{"compound": "orthorhombic Ga₅ScN₆", "space_group": "Pmm2, #25", "method": "GGA-PBEsol", "transverse speed of sound in a polycrystal [km/s]": 3.836, "elastic Debye temperature [K]": 559.8}
{"compound": "Ga3AlP3As", "space_group": "Pmm2", "method": "GGA-PBEsol", "transverse speed of sound in a polycrystal [km/s]": 3.476, "elastic Debye temperature [K]": 417.8}
{"compound": "triclinic BaSrY₂O₅", "space_group": "P-1, #2", "system": "P-1-type order, 100% pairs of dissimilar atoms", "method": "SevenNet-l3i5+D3(BJ) (machine-learned potential)", "transverse speed of sound in a polycrystal [km/s]": 2.900, "elastic Debye temperature [K]": 377.0}
{"compound": "LiSb3O4Br2", "space_group": "Amm2", "method": "r2SCAN meta-GGA", "transverse speed of sound in a polycrystal [km/s]": 2.248, "elastic Debye temperature [K]": 286.3}
{"compound": "trigonal BAl₃P₃As", "space_group": "P3m1, #156", "method": "PBEsol+D3(BJ)", "transverse speed of sound in a polycrystal [km/s]": 3.961, "elastic Debye temperature [K]": 498.4}
{"compound": "Sc2S2Te", "space_group": "Immm", "method": "GGA-PBEsol", "transverse speed of sound in a polycrystal [km/s]": 2.884, "elastic Debye temperature [K]": 329.8}
{"compound": "Tl2CrF6", "space_group": "P-3m1", "method": "GGA-PBEsol", "transverse speed of sound in a polycrystal [km/s]": 1.107, "elastic Debye temperature [K]": 149.0}
{"compound": "Ga2SbP", "space_group": "Pmc21", "method": "GGA-PBEsol", "transverse speed of sound in a polycrystal [km/s]": 2.783, "elastic Debye temperature [K]": 319.0}